| crystal | symmetry | system | functional | remark | electron affinity [eV] | lab value |
|---|---|---|---|---|---|---|
| ordered In0.5Ga0.5Sb(11-20) slab | P3m1, No. 156 | 6.7 Å slab | RPBE | - | 4.25 | - |
| rock-salt PbSe | Fm-3m | (110) surface, 19.8 Å film | GGA-PBE | - | 4.21 | PbSe (Fm-3m): electron affinity 4.2 eV |
| stishovite (silica) | - | (001) surface, 6.7 Å slab | RPBE | - | 4.55 | SiO2 (amorphous): electron affinity 0.9 eV (298 K) |
| ordered W0.5Mo0.5S2 | Cm, No. 8 | two-dimensional crystal, 2L | LDA | doubtful | 4.21 | - |
| HfSSe | - | two-dimensional crystal | LDA | - | 5.25 | - |
| TiSnSe4 | Imma | (110) surface, 5.3 Å film | GGA-PBE | - | 5.13 | - |
| LiPS3(110) slab | C2/m, No. 12 | 22.5 Å slab | GGA-PBE | - | 4.50 | - |
| ordered Sn0.5Si0.5O2(010) slab | Cmmm, No. 65 | 12.9 Å slab | PBE0@PBE | - | 4.83 | - |
| hexagonal zinc telluride(11-20) slab | P63mc, No. 186 | 4.3 Å slab | GGA-PBEsol | - | 2.87 | ZnTe (F-43m): electron affinity 3.5 eV (300 K) |
| ordered CdS0.2Se0.4Te0.4(11-20) slab | R3m, No. 160 | 8.9 Å slab | GGA-PBEsol | - | 4.32 | - |
| rock-salt barium oxide(110) slab | - | 6.0 Å slab | GGA-PBE | - | 1.65 | BaO (Fm-3m): electron affinity 1 eV |
| Ga5P3As2 | R3m | (11-20) surface, 4.0 Å film | PBE0 | - | 3.10 | - |
| Sb4Se3Te3 | - | sheet | r2SCAN+D3(BJ) | doubtful | 4.35 | - |
| ZrO2 (zirconia) | Pca21, No. 29 | (100) surface, 5.3 Å slab | GGA-PBE | - | 3.43 | ZrO2 (phase not stated): electron affinity 2.5 eV |
| rhombohedral boron nitride | - | two-dimensional crystal, 4L | rev-vdW-DF2 | doubtful | 1.61 | BN (cubic, F-43m): electron affinity -0.3 eV |
| ordered ScSbSe0.5Te2.5 | Cm, No. 8 | two-dimensional crystal, 1L nanosheet | PBE+D3(BJ) | doubtful | 4.71 | - |
| 3R-WS2 | R3m | sheet, 4 layers | r2SCAN+rVV10 | doubtful | 3.98 | - |
| InTe (indium monotelluride) | P63/mmc, No. 194 | two-dimensional crystal, 3L | PBE+D3(BJ) | - | 4.18 | - |
| hexagonal sodium bismuthide(0001) slab | P63/mmc, No. 194 | 4.8 Å slab | GGA-PBEsol | - | 2.60 | - |
| GaAlP2 | R3m | (11-20) surface, 7.7 Å film | GGA-PBEsol | - | 4.37 | - |
| Sn2GeSe6 | C2/m, No. 12 | two-dimensional crystal, 2L | r2SCAN+rVV10 | - | 5.60 | - |
| Nb2O5 (niobium pentoxide) | P21/m, No. 11 | two-dimensional crystal, 2L | HSE06@PBE | - | 5.72 | Nb2O5 (phase not stated): electron affinity 4.25 eV (from conduction band minimum versus vacuum) |
| MoSSe | Pm, No. 6 | two-dimensional crystal, 1L nanosheet | PBE+rVV10L | doubtful | 4.33 | - |
| ordered AlP0.5As0.5(11-20) slab | R3m, No. 160 | 5.9 Å slab | GGA-PBE | - | 5.18 | - |